Calculated properties

* Ta2Co3Ir3 (Im-3m): DFT (r2SCAN) density 17.00 g/cm³, cohesive energy 6.82 eV/atom, states at Fermi level 0.717 per eV per atom
* Zn3GeTe5 (P1): r2SCAN+rVV10 density 5.68 g/cm³, energy above competing phases 31 meV/atom, cohesive energy 2.74 eV/atom
* Tl2Ca11Ge17O48 (P1): hybrid DFT (HSE06) density 5.14 g/cm³
* Na4RuP4H2 (P4/mnc): DFT (r2SCAN) density 2.90 g/cm³, energy above competing phases 218 meV/atom, cohesive energy 2.91 eV/atom, states at Fermi level 0.42 per eV per atom
* Th3PaC4 (C2/m): r2SCAN+rVV10 density 10.98 g/cm³, energy above competing phases 0 meV/atom, cohesive energy 7.57 eV/atom, states at Fermi level 0.46 per eV per atom
* V3GaSi5 (P3121): DFT (r2SCAN) density 5.22 g/cm³, energy above competing phases 46 meV/atom, cohesive energy 4.86 eV/atom, states at Fermi level 0.33 per eV per atom
* Pt2CuAl (P4/mmm): DFT (r2SCAN) density 14.51 g/cm³, energy above competing phases 12 meV/atom, cohesive energy 5.46 eV/atom, states at Fermi level 0.18 per eV per atom
* Nb3I6F (Cmce): r2SCAN+rVV10 density 5.31 g/cm³, energy above competing phases 29 meV/atom, cohesive energy 3.93 eV/atom
* Ba4TiBi4 (C2/c): r2SCAN+rVV10 density 6.32 g/cm³, energy above competing phases 11 meV/atom, cohesive energy 3.67 eV/atom
* Sr2BeO3 (C2/c): DFT (r2SCAN) density 4.38 g/cm³, cohesive energy 5.55 eV/atom
* KGaSiSe4 (I222): r2SCAN+rVV10 density 3.77 g/cm³, energy above competing phases -31 meV/atom, cohesive energy 3.69 eV/atom
* Sr2Ca2Be3(SO4)F12 (P-4m2): DFT (r2SCAN) density 3.24 g/cm³, energy above competing phases 27 meV/atom, cohesive energy 5.35 eV/atom
* Li4BaZn (Pmmm): DFT (r2SCAN) density 2.47 g/cm³, energy above competing phases 29 meV/atom, cohesive energy 1.68 eV/atom, states at Fermi level 0.58 per eV per atom
* Ba4Pt2HfTiO12 (R-3m): r2SCAN+rVV10 density 8.55 g/cm³, energy above competing phases 5 meV/atom, cohesive energy 6.03 eV/atom
* CsSc3Te5 (Pnma): r2SCAN+rVV10 density 5.07 g/cm³, energy above competing phases 7 meV/atom, cohesive energy 4.37 eV/atom
* Mg15BeSnSi15As32 (P1): r2SCANh density 3.70 g/cm³, energy above competing phases 12 meV/atom
* Li6Ca2Rh6As7 (P-6): r2SCAN+rVV10 density 6.35 g/cm³, energy above competing phases 82 meV/atom, cohesive energy 4.11 eV/atom, states at Fermi level 0.52 per eV per atom
* KAu3S2 (P-3m1): DFT (r2SCAN) density 7.10 g/cm³, cohesive energy 3.33 eV/atom
* Mg3V7C8 (I4/m): DFT (r2SCAN) density 4.56 g/cm³, energy above competing phases 123 meV/atom, cohesive energy 5.83 eV/atom, states at Fermi level 0.41 per eV per atom
* Ag8MnIn7Te12Se3I (P1): r2SCAN+rVV10 density 5.83 g/cm³, energy above competing phases 32 meV/atom, cohesive energy 3.07 eV/atom
* AgInSi2O6 (C2/c): DFT (r2SCAN) density 5.21 g/cm³, energy above competing phases 17 meV/atom, cohesive energy 5.44 eV/atom
* CsPt4 (P63/mmc): DFT-PBEsol density 10.13 g/cm³, energy above competing phases 193 meV/atom, states at Fermi level 1.01 per eV per atom
* Mn4Ir5Au3Al2 (P4mm): DFT (r2SCAN) density 14.69 g/cm³, energy above competing phases 77 meV/atom, cohesive energy 5.21 eV/atom, states at Fermi level 0.47 per eV per atom
* Ru3Ge (P4/mmm): DFT (r2SCAN) density 11.49 g/cm³, energy above competing phases 174 meV/atom, cohesive energy 5.64 eV/atom, states at Fermi level 0.64 per eV per atom
* TaMoFeCoSi2 (Pmn21): r2SCAN+rVV10 density 9.75 g/cm³, energy above competing phases 39 meV/atom, cohesive energy 6.13 eV/atom, states at Fermi level 0.32 per eV per atom
* Sc2CuSi (I41md): r2SCAN+rVV10 density 4.15 g/cm³, cohesive energy 4.92 eV/atom, states at Fermi level 0.558 per eV per atom
* HfCu2As2 (P-3m1): DFT (r2SCAN) density 8.97 g/cm³, energy above competing phases 4 meV/atom, cohesive energy 4.49 eV/atom, states at Fermi level 0.12 per eV per atom
* Li2HgSiTe4 (I-42m): r2SCAN+rVV10 density 5.21 g/cm³, energy above competing phases 12 meV/atom, cohesive energy 2.85 eV/atom
* ZnTeO4 (P2/c): DFT (r2SCAN) density 6.38 g/cm³, energy above competing phases -19 meV/atom, cohesive energy 3.77 eV/atom
* CsTi2W7Si18N36 (P-6m2): DFT (r2SCAN) density 4.92 g/cm³, energy above competing phases 33 meV/atom, cohesive energy 6.17 eV/atom, states at Fermi level 0.13 per eV per atom
* CaHoTl2 (P4/mmm): DFT (r2SCAN) density 9.32 g/cm³, energy above competing phases 13 meV/atom, states at Fermi level 0.55 per eV per atom
* Ta8CoPt7Ga8 (F-43m): DFT (r2SCAN) density 13.31 g/cm³, energy above competing phases 33 meV/atom, cohesive energy 6.07 eV/atom, states at Fermi level 0.49 per eV per atom